lanthanum silver oxide La2AgO4 in I4/mmm / r2SCAN / reflectivity (450 nm): 9 % / reflectivity (550 nm): 7 % / reflectivity (633 nm): 7 % / reflectivity (650 nm): 8 %
SrPd2Zn5 intermetallic in Immm / r2SCAN / main component V_zz of the EFG tensor at Sr: 5.65 ×10²¹ V/m² / EFG asymmetry parameter η at the Sr site: 0.36 / unsigned quadrupole coupling constant (QCC) of Sr: 41.7 MHz / highest ν_NQR(Sr): 6.87 MHz / main component V_zz of the EFG tensor at Pd: 2.05 ×10²¹ V/m² / EFG asymmetry parameter η at the Pd site: 0.32
thallium cadmium manganese bromide Tl2CdMnBr6 in R-3 / r²SCAN+U+rVV10 shifted to the HSE06 gap / refractive index at 589 nm (E ⊥ c): 2.20 / refractive index at 589 nm for light polarized along c: 2.15
strontium iron iridium oxide SrFeIrO5 in P-1 / r²SCAN+U / elastic modulus c45: 17.2 GPa / elastic modulus c46: 11.3 GPa / elastic modulus c56: 13.5 GPa
W2Co3Ir3 intermetallic in Pm / r2SCAN / heat of formation: -0.16 eV/atom
Y5Sc intermetallic in Cm / r2SCAN / elastic modulus c46: -0.3 GPa
calcium rhodium arsenide Ca3Rh2As3 in Cmcm / r2SCAN / interband part of Im ε(ω) at a photon energy of 0.5 eV: 29 / interband part of Im ε(ω) at a photon energy of 0.75 eV: 19 / interband part of Im ε(ω) at a photon energy of 1 eV: 19 / interband part of Im ε(ω) at a photon energy of 1.25 eV: 14 / interband part of Im ε(ω) at a photon energy of 1.5 eV: 15 / interband part of Im ε(ω) at a photon energy of 2 eV: 13
thallium vanadium oxide TlV3O8 in P2_1/m / r2SCAN / average Bader charge of Tl: 0.90 e / average Bader charge of V: 2.29 e / average Bader charge of O: -0.97 e
Sc4FeRh intermetallic in C2/c / r2SCAN / mean atoms-in-molecules (AIM) basin volume for Sc: 13.9 Å³ / mean atoms-in-molecules (AIM) basin volume for Fe: 26.4 Å³ / mean atoms-in-molecules (AIM) basin volume for Rh: 37.6 Å³
NiIrPt2 intermetallic in R3m / r2SCAN / V/N: 14.1 Å³ per atom
Ca2CdTeO6 in P2_1/c / r2SCAN / elastic modulus c11: 208 GPa / elastic modulus c12: 98.2 GPa / elastic modulus c13: 91.5 GPa / elastic modulus c22: 237 GPa / elastic modulus c23: 99.5 GPa / elastic modulus c33: 188 GPa
tetragonal Pt2MnGa / r2SCAN / real relative permittivity (n² − k²) at 633 nm: 0.50 / absorptive part ε_2 of the complex permittivity for 633 nm light: 17
BaAg2RuBr8 in P-1, 99Ru Mössbauer spectrum / r²SCAN+rVV10 / Ru Mössbauer shift δ (w.r.t. Ru metal): -0.52 mm/s / quadrupole coupling eQV_zz at the Ru site: 1.15 mm/s / main component V_zz of the EFG tensor at Ru: 14.8 ×10²¹ V/m² / EFG asymmetry parameter η at the Ru site: 0.39
La8IrSe4S3 in R-3m / r²SCAN+rVV10 / Drude plasma frequency: 1.76 eV / r.m.s. Fermi speed: 2.41 ×10⁵ m/s / ρ_0λ product: 42.8 ×10⁻¹⁶ Ω m²
Ca3Pt2Ag intermetallic in Cmmm / r2SCAN / σ_abs/V for a small spherical nanoparticle in water at λ = 400–700 nm: 31 μm²/μm³ / σ_abs/V for a small spherical nanoparticle in water at λ = 700–1350 nm: 4.3 μm²/μm³
K2Li2SiO4 in P-1 / r²SCAN + SOC / r2SCAN band gap with spin-orbit coupling: 4.92 eV